## Bi3Sc9C2N [No. 164]
HSEsol results
theoretical bandgap: 0.0 eV

## AlCu2Co(010) surface [No. 12], 5.4-Å-thick slab
HSE06 results
theoretical bandgap: 0.0 eV

## TlLi2AsS4 [No. 121]
HSE06 results
theoretical bandgap: 2.4 eV

## Ru4NbTi3(110) surface [No. 123], 4.3-Å-thick slab
r2SCAN results
theoretical bandgap: 0.0 eV

## SrV2O6 [C2/c], (001) surface, 5.6 Å film
vdW-DF2 results
theoretical bandgap: 2.7 eV

## CrTaB4(11-20) surface [No. 191], 4.6-Å-thick slab
HSE06 results
theoretical bandgap: 0.0 eV

## Sr2TaO4 [I4/mmm], (100) surface, 10.0 Å film
PBEsol results
theoretical bandgap: 0.0 eV

## Ag4Pd5Mg [No. 123]
vdW-DF-C09 results
theoretical bandgap: 0.0 eV